DFT results

compound  space group  functional  result
Y2ScPtGa3Ge2  Amm2  DFT (r2SCAN)  stiffness matrix element C11 187 GPa; stiffness matrix element C12 75.1 GPa; stiffness matrix element C13 56.3 GPa; stiffness matrix element C22 132 GPa; stiffness matrix element C23 79.8 GPa; stiffness matrix element C33 114 GPa
InB3O6  C2  DFT (r2SCAN)  shear modulus 21.8 GPa; elastic modulus (E) 60.6 GPa; Poisson coefficient 0.39; calculated density 3.37 g/cm³; bulk modulus (K) 77.0 GPa; universal anisotropic index 11